- MgCu₂ZnO₄ (magnesium copper zinc oxide) (Pmm2), Pmm2 order with 33% unlike pairs: r2SCAN-L (remark: doubtful: it includes the strain energy of another functional's geometry) energy relative to the Pmm2 ordering with 100% unlike pairs 47.88 meV/atom